compound, symmetry, functional, result
YPdP, P21/m, r²SCAN, "electrons per atom (filled shells, Y 4d) 2.1; band centre from the Fermi level (filled shells, Y 4d) -3.34 eV; electrons per atom (filled shells, Pd 4d) 9.3; band centre from the Fermi level (filled shells, Pd 4d) -3.55 eV; electrons per atom (filled shells, P 3p) 3.8; band centre from the Fermi level (filled shells, P 3p) -3.94 eV"
monoclinic CoIrTe4, P2/m, r²SCAN+rVV10, absorption of a small sphere in water (400 to 700 nm) 17 μm²/μm³; absorption of a small sphere in water (700 to 1350 nm) 6.5 μm²/μm³
tetragonal LaIr2GaSi, I4mm, r²SCAN, states at the Fermi level 0.45 per eV per atom
monoclinic C6H8N2O3S, P21/c, r²SCAN+rVV10 shifted to the HSE06 gap, onset of direct absorption at 1 per μm 4.43 eV; calculated onset above band gap 0.02 eV; onset of direct absorption at 10 per μm 4.70 eV; direct absorption at 589 nm 0.00 per μm; efficiency of an ideal solar cell 0.5 μm thick by direct absorption 0.0 %